{"formula": "GaAlMn2Ir2Fe2", "sg": "P-4m2", "xc": "HSE06 hybrid DFT", "density of states within about 0.4 eV of the Fermi level [states/eV per atom]": 0.327, "spin polarisation near the Fermi level [%]": -4.54, "largest spin moment on one atom [μB]": 4.209}
{"formula": "(100)-oriented rubidium tin trichloride surface", "sg": "P21/m", "case": "16.5 Å thin film", "xc": "HSE06 hybrid DFT", "computed band gap [eV]": 4.13}
{"formula": "MgCaSrPSb", "sg": "Cmc21", "case": "neutral V_Mg center, 30-atom simulation cell, with respect to the elemental phases", "xc": "r2SCAN meta-GGA", "remark": "doubtful", "formation energy [eV]": 2.99}
{"formula": "(100)-oriented GaIn4Te4Se surface", "sg": "Imm2", "case": "6.4 Å thin film", "xc": "GGA-PBEsol", "mean distance to the nearest neighbour [Å]": 2.881, "distance between the film's outermost nuclei [Å]": 4.395, "shortest distance between two atoms [Å]": 2.513}
{"formula": "perovskite cadmium metastannate", "case": "Au_Cd center, substituted fraction x = 1/8", "xc": "HSE06 hybrid DFT", "substitution energy [eV]": 4.04}
{"formula": "A15 Nb3Si", "sg": "Pm-3n", "case": "Bi_Si center, dopant: Bi, 25%", "xc": "PBEsol+DMFT", "largest lasting moment of a d shell in the paramagnet [μB]": 0.133, "largest instantaneous moment of a d shell [μB]": 1.734}
{"formula": "(010)-oriented Ge3O4 surface", "sg": "Pbam", "case": "20.9 Å thin film", "xc": "r2SCAN+rVV10", "ionization energy [eV]": 5.82}
{"formula": "(100)-oriented Sc4AsTe3 surface", "sg": "I4/mmm", "case": "14.2 Å thin film", "xc": "HSEsol", "computed band gap [eV]": 0.00}
{"formula": "Mn6CN2", "sg": "P-31m", "xc": "r2SCAN meta-GGA", "remark": "doubtful", "lowest optical phonon at the zone centre (negative if imaginary) [cm⁻¹]": 191.5}
{"formula": "HfSeHBr", "sg": "R3m", "case": "sheet, number of layers: 1", "xc": "HSE06+D3(BJ)", "remark": "doubtful", "ionization energy [eV]": 6.62}
{"formula": "Zn3HgS3Te", "sg": "Cm", "case": "neutral V_S center (site 3 of 3), 32-atom simulation cell, with respect to the elemental phases", "xc": "r2SCAN+D3(BJ)", "formation energy [eV]": 3.74}
{"formula": "Co3Rh", "sg": "P63/mmc", "xc": "HSE03", "remark": "doubtful: the cells may be in different spin or electronic states, so their differences needn't come from the stated change", "net magnetic moment [μB/atom]": 1.70}
{"formula": "gamma2-Al8Mn5", "case": "W_Mn center (next to 7 Al and 5 Mn), substituted fraction x = 1/10", "xc": "MACE-MPA-0 (machine-learned potential)", "substitution energy [eV]": 0.50}
{"formula": "Ba3SrRhAu", "sg": "Pmm2", "xc": "r2SCAN meta-GGA", "volume [Å³/atom]": 37.7}
{"formula": "Ta5W4Pt", "sg": "P4/mmm", "case": "(110) surface, 9.1 Å film", "xc": "r2SCAN+SOC", "density of states within about 0.2 eV of the Fermi level [states/eV per atom]": 0.682}
{"formula": "AlPd6Ba2As", "sg": "R-3m", "case": "In_Al center, substituted fraction x = 1/4", "xc": "vdW-DF2", "density of states within about 0.4 eV of the Fermi level [states/eV per atom]": 0.372}
{"formula": "(100)-oriented CaCs2Cl2I2 surface", "sg": "I4/mmm", "case": "5.4 Å thin film", "xc": "GGA-PBEsol", "ionization energy [eV]": 5.72}
{"formula": "(110)-oriented ordered MgSe0.5Te0.5 surface", "sg": "P4/mmm", "case": "11.4 Å thin film", "xc": "HSE06 hybrid DFT", "computed band gap [eV]": 1.89}
{"formula": "tetragonal SrTiO3", "sg": "I4/mcm", "case": "Cu substituting for Ti, 1 in 8", "xc": "r2SCAN meta-GGA", "lattice constant a [Å]": 5.516, "lattice constant c [Å]": 7.786, "mean distance from the doped site to its 6 nearest neighbours [Å]": 1.945, "change in volume per atom [%]": -0.612}
{"formula": "VBi2SbO8", "sg": "I-4", "xc": "vdW-DF3-opt1", "volume [Å³/atom]": 13.2}
{"formula": "InRh4NbMg2", "sg": "P4/mmm", "case": "neutral V_Rh center, 32 atoms per supercell", "xc": "HSE06 hybrid DFT", "density of states within about 0.4 eV of the Fermi level [states/eV per atom]": 0.290}
{"formula": "rhombohedral bismuth ferrite", "xc": "PBE0", "computed widest gap near the Fermi level [eV]": 4.246, "computed gap between filled and empty levels [eV]": 4.246, "largest spin moment on one atom [μB]": 4.066, "lab value": "ordered moment = 3.75 μB (R3c, for Fe)"}
{"formula": "Zn3BeTe4", "sg": "P-43m", "xc": "DFT-LDA", "formation energy [eV/atom]": -0.38}
{"formula": "silver arsenate", "sg": "P-1", "case": "neutral Ag_i center, 32 atoms per supercell", "xc": "r2SCAN meta-GGA", "largest shift of a host atom [Å]": 1.293}
{"formula": "YMn6Ge6", "sg": "P6/mmm", "case": "(10-11) surface, 7.7 Å film", "xc": "GGA-PBEsol", "net magnetic moment [μB/atom]": 1.00}
{"formula": "In3Ir2TiZr2", "sg": "Amm2", "case": "Ta_Zr center, substituted fraction x = 1/6", "xc": "r2SCAN+D3(BJ)", "remark": "doubtful", "substitution energy [eV]": 1.33}
{"formula": "RhLaP", "sg": "P63/mmc", "xc": "DFT-LDA", "density of states within about 0.4 eV of the Fermi level [states/eV per atom]": 0.788}
{"formula": "(010)-oriented MoTi surface", "sg": "Pmmn", "case": "7.9 Å thin film", "xc": "r2SCAN meta-GGA", "density of states within about 0.2 eV of the Fermi level [states/eV per atom]": 1.029}
{"formula": "SiGe", "sg": "C2/m", "case": "(001) surface, 13.4 Å film, hydrogen-capped", "xc": "HSE06@PBE", "remark": "doubtful: the cell's symmetry or starting geometry may have kept it from a lower structure", "computed smallest direct gap [eV]": 1.876}
{"formula": "Na2Pb2S3", "sg": "C2/m", "xc": "DFT-LDA", "mean electron effective mass [m_e]": 0.43}
{"formula": "AlCuCoIr", "case": "(110) film, thickness of about 8 Å, with substitution of the outermost Al by Ni", "xc": "DFT-LDA", "net magnetic moment [μB/atom]": 0.55}
{"formula": "(110)-oriented InFrO2 surface", "sg": "I-42d", "case": "15.7 Å thin film", "xc": "r2SCAN meta-GGA", "computed band gap [eV]": 1.78}